Computed values

Calculations on Th5BaN6 (C2/m) with r2SCAN meta-GGA yield a formation enthalpy of -1.58 eV/atom.

With r2SCAN meta-GGA, we obtain for Ga18Zn3TaTi6 (P4mm) a volume per atom of 15.2 A^3/atom.